DFT-PBEsol predicts that TiPd5Si [P4/mmm] has a square-wire resistivity ρ (w = 8 nm, T = 300 K) of 59.5 micro-ohm cm.